First-principles data

DFT-r2SCAN predicts that La2Pd2Au (Cmmm) has a C44 of 10.1 GPa, a C55 of 31.9 GPa and a C66 of 7.3 GPa.
DFT-r2SCAN predicts that TaRu4Ga3 (I4/mmm) has a number of electrons in occupied 4p states per Ga atom of 2.1 and a barycentre of the filled part of the Ga 4p band referenced to the Fermi energy of -3.81 eV.
DFT-r2SCAN predicts that VCrRu (Amm2) has a Curie temperature (Tc) of 1150 K, a magnetic transition temperature from mean-field theory (MFT) of 1960 K, a Curie-Weiss temperature θCW of -1670 K and an energy span of the magnon dispersion of 901 meV.
r2SCAN+rVV10 predicts that Na2Ag2PuTe4 (C2/m) has a total magnetic moment per atom of 0.00 μB per atom.